Crystal & Space group & Case & Method & Result \\
\hline
MnGaGe & P4/nmm & point defect $\mathrm{Re_{Mn}}$, site fraction 1/8 & AM05 & density of states within about 0.4 eV of the Fermi energy 0.571 states/eV per atom; spin polarization near the Fermi level -16.27 %; net magnetic moment of the simulation cell (spin only) 16.2 Bohr magnetons; largest on-site spin moment 2.371 Bohr magnetons \\
TiMoSiGe & Pmm2 & point defect $\mathrm{As_{Ge}}$, site fraction 1/8 & GGA-PBEsol & density of states within about 0.4 eV of the Fermi energy 0.613 states/eV per atom \\